First-principles data

- Ta5Rh4Pt [P4/mmm]: r2SCAN (remark: metallic, and in good metals electrons carry most of the heat) Pugh's ratio B/G 2.73, longitudinal acoustic velocity 4.91 km/s, shear wave velocity 2.43 km/s, mean sound speed 2.73 km/s, Debye temp. 325 K, theoretical minimum κL 0.87 W m⁻¹ K⁻¹
- G-phase Nb6Ni16Si7: r2SCAN (remark: metallic, and in good metals electrons carry most of the heat) Pugh's ratio B/G 1.95, longitudinal acoustic velocity 7.03 km/s, shear wave velocity 3.88 km/s, mean sound speed 4.32 km/s, Debye temp. 562 K, theoretical minimum κL 1.6 W m⁻¹ K⁻¹
- AgBiP2S6 [P-1]: r2SCAN+rVV10 Pugh's ratio B/G 1.63, longitudinal acoustic velocity 3.46 km/s, shear wave velocity 2.01 km/s, mean sound speed 2.23 km/s, Debye temp. 237 K, theoretical minimum κL 0.53 W m⁻¹ K⁻¹
- Ag6MnF12 [R-3]: r2SCAN+U (remark: metallic, and in good metals electrons carry most of the heat) Pugh's ratio B/G 6.44, longitudinal acoustic velocity 3.69 km/s, shear wave velocity 1.32 km/s, mean sound speed 1.50 km/s, Debye temp. 183 K, theoretical minimum κL 0.59 W m⁻¹ K⁻¹
- Ba3NiAu [C2/m]: r2SCAN+rVV10 (remark: metallic, and in good metals electrons carry most of the heat) Pugh's ratio B/G 1.82, longitudinal acoustic velocity 2.16 km/s, shear wave velocity 1.22 km/s, mean sound speed 1.35 km/s, Debye temp. 118 K, theoretical minimum κL 0.22 W m⁻¹ K⁻¹
- Pd2ScF8 [C2/m]: r2SCAN (remark: metallic, and in good metals electrons carry most of the heat) Pugh's ratio B/G 2.23, longitudinal acoustic velocity 4.11 km/s, shear wave velocity 2.18 km/s, mean sound speed 2.43 km/s, Debye temp. 305 K, theoretical minimum κL 0.83 W m⁻¹ K⁻¹
- Cu2FeIrO4 [P-3m1]: r2SCAN+U Pugh's ratio B/G 3.91, longitudinal acoustic velocity 5.51 km/s, shear wave velocity 2.41 km/s, mean sound speed 2.72 km/s, Debye temp. 354 K, theoretical minimum κL 1.1 W m⁻¹ K⁻¹
- Sc3IrAg2 [Cmmm]: r2SCAN (remark: metallic, and in good metals electrons carry most of the heat) Pugh's ratio B/G 2.96, longitudinal acoustic velocity 4.42 km/s, shear wave velocity 2.14 km/s, mean sound speed 2.40 km/s, Debye temp. 269 K, theoretical minimum κL 0.69 W m⁻¹ K⁻¹